Computed values

Q: What does PBEsol give for PbCl2-type barium bromide (remark: without LO-TO splitting)?
A: The highest zone-center phonon frequency is 133 cm⁻¹.

Q: What does PBEsol give for Cd6SeS2Te3 in P31m (remark: without LO-TO splitting)?
A: The highest zone-center phonon frequency is 263 cm⁻¹.